{"compound": "SrBiO(AsO4)", "space_group": "P-1", "method": "r2SCAN", "electron effective mass along a direction 23° from [101] [m_e]": 0.59, "electron effective mass along a direction 6° from [11−1] [m_e]": 0.72, "electron effective mass along a direction 18° from [1−1−1] [m_e]": 1.5}
{"compound": "RbCeCdS3", "space_group": "Cmcm", "method": "r2SCAN+rVV10", "electron effective mass along the a axis [m_e]": 9.9, "electron mass parallel to the c-axis [m_e]": 30}
{"compound": "C18H18N2", "space_group": "P-1", "method": "r2SCAN+rVV10", "electron effective mass along a direction 2° from [1−1−1] [m_e]": 7.4, "electron effective mass at 22° from the b axis [m_e]": 15, "electron mass in a direction 28° away from the perpendicular to the b–c plane [m_e]": 46}
{"compound": "Ba2CmO4", "space_group": "Pbam", "method": "r2SCAN", "effective mass of electrons along the crystallographic b axis [m_e]": 2.3, "electron mass parallel to the c-axis [m_e]": 3.8, "electron effective mass along the a axis [m_e]": 6.4}